Simulation summary

LiEu4Ba (P4/mmm) by SevenNet-l3i5 (machine-learned potential) => compression modulus 9 GPa
Mg2La4SrBaO10 (I422) by SevenNet-l3i5+D3(BJ) (machine-learned potential) => compression modulus 107 GPa
lanthanum tungsten nitride (P2_1/m) by PBEsol => compression modulus 100 GPa
SnSi3O8 (Pmmm) by PBEsol => compression modulus 259 GPa
ZnHfCd (I4mm) by HSE06 => compression modulus 87 GPa
KHBr2 (P6_3/mmc) by PBEsol => compression modulus 10 GPa
Ag3HfS4 (P-43m) by vdW-DF2 => compression modulus 20 GPa
MgZr2Ta (Cmmm) by PET-MAD-S 1.6 (machine-learned potential) => compression modulus 78 GPa